Crystal	Space group	Case	Method	Volume per atom [Å^3/atom]
Ga₅Ru₂Sr	Immm	-	PBEsol	18.2
F₆MgSrZn	P312	biaxially strained by +0.5% in the (0001) plane	PBEsol	13.9